Simulation summary

monoclinic Ga2Cu2SSe3 (C2, #5), V_Se⁰ (site 1 of 2), 32-atom cell, from the pure elements / LDA (remark: doubtful: it includes the strain energy of another functional's geometry) / defect formation energy 2.89 eV
hexagonal moly disilicide(0001) slab, 8.8 Å film / PET-MAD-S 1.6 (machine-learned potential) / surface energy 1.91 J/m²
orthorhombic KRb3Cs2Br6 (Cmmm, #65) / PBE / transverse speed of sound in a polycrystal 1.316 km/s / elastic Debye temperature 129.7 K
orthorhombic tantalum digermanide(001) slab (Fddd, #70), 6.7 Å film / PBE / computed band gap 0.00 eV [experiment: bulk TaGe2 (phase not stated): band gap 0 eV (metallic, no gap)]
monoclinic zirconium titanate(001) slab (P2/c, #13), 5.2 Å film / LDA (remark: doubtful: it includes the strain energy of another functional's geometry) / surface energy 1.34 J/m²
Ru2FeSi (Fm-3m), (110) surface, 6.3 Å film / r2SCAN / work function 4.64 eV
HfTiS2Se2 (P2/m) / LDA (VWN) / density of states within about 0.2 eV of the Fermi level 0.178 states/eV per atom
Rb2Bi2Al2O7 (P-3m1) / SevenNet-0 (machine-learned potential) / energy of formation -2.06 eV per atom
Cs2O (R-3m), (11-20) surface, 6.4 Å film / AM05 / ionization potential 1.55 eV
orthorhombic hafnium zirconate (Cmmm, #65) / PBEsol / lattice constant a 6.837 Å / lattice constant b 6.849 Å / lattice constant c 3.226 Å / density 7.336 g/cm³ / mean distance to the nearest neighbour 2.086 Å / shortest distance between two atoms 2.082 Å
Al3PAsSb (Cm), (010) surface, 8.2 Å film / HSE06@PBE / electron affinity 3.99 eV
hexagonal ZnScSi (P-6m2, #187) / PBE / lattice constant a 4.176 Å / lattice constant c 3.290 Å